Hf2CdC (R-3m)
functional: PBEsol+SOC
remark: doubtful
average vF: 4.038 10⁵ m/s

ZrMoCo4 intermetallic (F-43m)
functional: LDA
remark: doubtful: it includes the strain energy of another functional's geometry
formation energy: -0.18 eV per atom